Calculations on (H3O)Rb2(HSO4)(SO4)·H2O in P1 with r2SCAN yield an enthalpy of formation of -1.45 eV atom⁻¹.

With PBE, we obtain for Al2Pa in R-3m an enthalpy of formation of -0.08 eV atom⁻¹.